Simulation summary

r2SCAN+U predicts that Er₈WMo₇O₂₄ [P1] (remark: 4f moments left out) has a total magnetic moment per atom of 0.00 μB per atom.

r²SCAN gives Ta5W17Ge2 [P4mm] a total magnetic moment per atom of 0.00 μB per atom.

LDA gives Ga₂Zr₇N₇ [P4/nmm] a total magnetic moment per atom of 0.00 μB per atom.

r²SCAN gives Ta₈C₅ [P6₃mc] a total magnetic moment per atom of 0.00 μB per atom.

r²SCAN gives Li₄BeO₃ [Cccm] a total magnetic moment per atom of 0.00 μB per atom.

r2SCAN+D4 gives ikunolite (Bi4S3) [R-3m] a total magnetic moment per atom of 0.00 μB per atom.

r²SCAN predicts that Fe₂Al₂N [P4̄m2] has a total magnetic moment per atom of 0.95 μB per atom.

r²SCAN gives Ba4CaPt2In [I4/mcm] a total magnetic moment per atom of 0.00 μB per atom.

r²SCAN predicts that TiAuAl₂ [P4/mmm] has a total magnetic moment per atom of 0.00 μB per atom.

r²SCAN predicts that CaMg₉Si₁₀As₂₀ [P2₁] has a total magnetic moment per atom of 0.00 μB per atom.

PBEsol gives Ta₄W₄PtC₄N₃ [P6̄m2] a total magnetic moment per atom of 0.00 μB per atom.

r²SCAN predicts that ThCoNiGa2 [P4/nmm] has a total magnetic moment per atom of 0.00 μB per atom.

r2SCAN+rVV10 gives SrSmSbS₄ [Pnma] (remark: 4f moments left out) a total magnetic moment per atom of 0.00 μB per atom.

r²SCAN gives Mn₃V₃O₈ [P1] (remark: the magnetic order is undecided) a total magnetic moment per atom of 0.00 μB per atom.

r²SCAN predicts that Pt₂SnSb [P2₁/m] has a total magnetic moment per atom of 0.00 μB per atom.

r2SCAN+rVV10 predicts that NaTbMgHf₂B₅ [P3̄m1] (remark: 4f moments left out) has a total magnetic moment per atom of 0.00 μB per atom.